MgScAcGe$_2$ in I-4m2 | HSE06 | theoretical energy band gap 0.00 eV
Zn$_4$Cu$_3$Pd in P4/mmm | r2SCAN | σ$_{abs}$/V for a small spherical nanoparticle in water at λ = 400–700 nm 34 μm²/μm³ | σ$_{abs}$/V for a small spherical nanoparticle in water at λ = 700–1350 nm 0.69 μm²/μm³